Computed values

* NH2O⁻ in aqueous solution, singlet; ligand, in any protonation state: hydroxylamine: B3LYP-D4/C-PCM with 12 explicit outer waters average number of solute–outer water hydrogen bonds with the solute as donor 0.0, average number of solute–outer water hydrogen bonds with the solute as acceptor 4.7
* a-HfO2 with an OH site density of 6.7 sites/nm², reaction CF3COOH → O2CCF3* + H*, 1.19 nm² cell: rev-vdW-DF2//r2SCAN+rVV10 (remark: not checked against measurements; one patch of a glass that a learned potential made; other bonds change too) ΔE, separated reactants → adsorbed products -1.55 eV